Simulation summary

Task: estimate the r2SCAN+rVV10 result for the etch step (*O)2SiF2 + CF2(g) → (*O)SiF2-CF2-*O (CF2 inserting into the Si-O back bond; once the site has reacted with 1 HF) on α-cristobalite SiO2(101) with 4.9 single silanols per nm² (1.63 nm² cell).
Answer: Si-C separation at the saddle point (bond formed in the reaction) 1.91 Å, O-C separation at the saddle point (bond formed in the reaction) 1.69 Å, interatomic Si-O distance in the activated complex (bond cleaved by the reaction) 1.80 Å and minimum possible magnitude of the TS imaginary frequency 184 cm-1

Q: What does r2SCAN+rVV10 give for the reaction SiH2Cl2(g) → SiHCl2* + H* (dissociative adsorption; SiHCl2 goes to the C atom and H to the Si atom) at two bonded surface atoms (bare Si and bare C) on otherwise H-covered 4H-SiC(11-20) (1.07 nm² cell)?
A: The d(Si–C) at the TS (bond formed) is 2.80 Å, the d(H–Si) at the TS (bond formed) is 1.77 Å, the R(Si-H) in the transition-state geometry, bond broken is 1.57 Å and the lower bound on ν_imag at the transition state is 122 cm-1.